Simulation summary

Crystal; Space group; System; Theory; Remark; Result
an isolated pair of neutral N and Bi atoms; -; lowest electronic state found; scalar-relativistic r2SCAN; -; "highest occupied orbital energy (1.8 Å apart) -6.55 eV; highest occupied orbital energy (2 Å apart) -6.40 eV"
hydroxylated wurtzite ZnO(0001), with 5.6 bridging OH per nm²; -; etch step *Zn + *OH + HBr(g) → *Zn-Br + H2O(g) (HBr turning OH into H2O), 1.08 nm² surface cell; r2SCAN+rVV10; the polar slab has an unscreened field; zero-point correction to the reaction energy (from the separated reactants to the separated products) 0.09 eV
HNEt2 adsorbed on bare NiAl(110); -; coverage 1.08 × 10¹⁴ cm⁻², molecular state; r2SCAN+rVV10; this method missed its lab check; adsorption energy (negative if bound) -1.22 eV
tetragonal (P42/nmc) Hf0.5Zr0.5O2 with Ti on 12.5% of the cation sites; -; clamped to the polar phase's (111) plane at 0% biaxial strain, in its own lowest orientation, one quasi-random Hf14Zr14Ti4O64 cell; r2SCAN+rVV10; "not checked against measurements; the tetragonal cell is distorted, and is tetragonal only on average"; theoretical band gap (counting any defect levels) 3.59 eV
pristine Mo(110); -; "reaction Mo(CO)6 → Mo(CO)5* + CO* at a full inhibitor layer of butanethiol (bound by BuSH → C4H9S* + ½ H2; 5.9 per nm²), 1.54 nm² supercell"; r2SCAN+rVV10; "not checked against measurements; a higher saddle may lie on the way; the inhibitors move aside, over an unknown barrier; the top may be a constrained point on the way into the layer"; "transition-state energy (relative to the separated reactants) 1.32 eV; shift of the transition-state energy by the inhibitor (inhibited less uninhibited surface, each at its best site) 6.63 eV"
pristine W(110); -; "reaction Hhfac → hfac* + H* (by O-H scission; Hhfac = hexafluoroacetylacetone (enol)), 1.13 nm² supercell"; optB88-vdW//r2SCAN+rVV10; r2SCAN+rVV10 missed its lab check on barriers; "activation barrier (from the adsorbed state) 0.94 eV; transition-state energy (relative to the separated reactants) -2.25 eV"
amorphous HfO2 with 6.7 OH per nm²; -; "reaction HfCl4 → HfCl3* + Cl* at a full inhibitor layer of butanethiol (bound by BuSH + OH* → C4H9S* + H2O; 3.3 per nm²), less one molecule per cell,, 1.19 nm² cell"; r2SCAN+rVV10; one patch of a glass that a learned potential made; "Bader charge of the reacting O atom at the transition state -1.32 e; Bader charge of the reacting Cl atom at the transition state -0.74 e"
zinc-blende Si0.5Ge0.5; F-43m, No. 216; interstitial Fe (Fe_i), ordered alloy, +1 charge state, total spin 3/2, near-C3v symmetry; hybrid DFT (HSE06); -; "net spin on all the Fe atoms 2.81 electrons; net spin on all the Ge atoms 0.03 electrons; net spin on all the Si atoms 0.16 electrons"
the reaction cyclo[C(C(C)(CH3))CHCC(C)CHCH]* + O* → cyclo[C(C(C)(CH2))CHCC(C)CHCH]* + OH* on Ru(10-11); -; -; rev-vdW-DF2; not checked against measurements; reaction energy (each species adsorbed separately) 0.64 eV
aqueous equilibrium [MoO(O2)2(OH)]⁻ + H2O2 ⇌ [MoO(HO2)(O2)2(H2O)]⁻; -; ligand, in any protonation state: peroxide; PBE0-D3(BJ)/SMD//B3LYP-D4 with no outer waters; not checked against measurements, and ωB97M-V/SMD's mean absolute error on binding constants is 8.1 log units; log10 of the equilibrium constant at 25 °C -2.1
H at an interstitial site in a-InGaZnO4; -; sample #3 (168 atoms), Fermi level at the CBM, relative to ½H2; DFT (r2SCAN); "a learned potential made the glass; not checked against measurements"; "formation energy at the most stable site (charge +1) -1.41 eV; formation energy at the most stable site (charge -1, counting only the hydride at -1) 0.63 eV"
Q³ α-cristobalite SiO2(101) surface (4.9 SiOH nm⁻²); -; "band of the Si-O stretch of OH bonded to Si (mixed with the motion of the slab's own bonds; the lower in wavenumber of 2 such; one mode per cell) at the reacting site after the step O-H* + Mo(NtBu)2(NMe2)2 → O-Mo(NtBu)2(NMe2)* + HNMe2, cell area 1.6 nm²"; DFT-PBEsol; "not checked against measurements; the product may have lower forms"; infrared intensity (per cell, field normal to the surface) 9.3 km/mol
the gas-phase ligand exchange Rh(acac)3 + AlH3 → RhH(acac)2 + AlH2(acac); -; acac: acetylacetonate; r2SCAN-D4//ωB97X-D3(BJ); not checked against measurements; reaction enthalpy at 298 K -182.4 kJ/mol
YRu2Ge2; I4/mmm, No. 139; structure optimized with r2SCAN; PBEsol + Boltzmann transport with a constant mean free path; the same calculation in r2SCAN missed its lab check; "ordinary weak-field Hall coefficient at 295 K (negative if electron-like) (field along a) 1.30 ×10⁻¹⁰ m³/C; ordinary weak-field Hall coefficient at 295 K (negative if electron-like) (field along c) 2.32 ×10⁻¹⁰ m³/C; ordinary weak-field Hall coefficient at 295 K (negative if electron-like) (averaged over directions) 1.64 ×10⁻¹⁰ m³/C"
reaction Ir(cod)(Cp)* + H* → Ir(cod)* + CpH* on Ir(211); -; cod: 1,5-cyclooctadiene; r2SCAN+rVV10//rev-vdW-DF2; this method puts whole depositions too far uphill; reaction energy (each species adsorbed separately) -3.66 eV
clean β-Si3N4(0001) surface; -; "etch step *Si + *NH2 + HCl(g) → *Si-Cl + NH3(g) (HCl turning NH2 into NH3; once the site has reacted with 2 HCl), 1.50 nm² surface cell"; rev-vdW-DF2//r2SCAN+rVV10; "not checked against measurements; the surface is metastable, as it has a lower form"; "adsorption energy before reaction (negative if bound) -0.67 eV; reaction energy (from the separated reactants to the separated products) -0.18 eV; reaction energy (from the separated reactants to the adsorbed products, before desorption) -2.10 eV; desorption energy of the gaseous product 1.92 eV"